Calculated properties

| crystal | space group | system | functional | remark | result |
|---|---|---|---|---|---|
| Si3H | P-3m1 | - | HSEsol | doubtful: the step to a band edge, which was taken from another method's bands, may not hold here | theoretical band-gap energy 1.45 eV |
| ordered Ga0.2Al0.8Sb | Imm2, No. 44 | neutral Sb_{Al} (site 1 of 2), 30-atom cell, from the pure elements | DFT-r2SCAN | - | formation enthalpy 2.07 eV |
| ordered Al0.5Ga0.5P | P3m1, No. 156 | (11-20)-oriented surface, 7.8 Å film | PET-OMat-S (machine-learned potential) | - | surface energy per unit area 0.73 J m⁻² |
| In2AlAs3 | I-4m2, No. 119 | (100)-oriented surface, 6.3 Å film | DFT-PBE | - | IP 4.98 eV |
| ordered In0.75Ga0.25Te0.5Se0.5 | C2, No. 5 | (100)-oriented surface, 4.1 Å film | DFT (LDA) | - | theoretical min. direct gap 1.475 eV |
| WO2 (tungsten dioxide) | - | film with its surfaces parallel to the (110) planes, about 10 Å thick | DFT (LDA) | - | work function φ 5.37 eV |
| Rh2S3 (rhodium sesquisulfide) | R-3c, No. 167 | (0001)-oriented surface, 5.3 Å film | DFT-PBEsol | - | work function φ 5.09 eV |
| W3TaMo2B2P2 | Pm, No. 6 | - | DFT-PBEsol | - | density of electronic states g(E) within roughly 0.4 eV on either side of the Fermi level 0.526 states/eV per atom; enthalpy of mixing ΔH_mix from the Amm2 end members W3Mo3B2P2 and W3Ta3B2P2 9.924 meV/atom |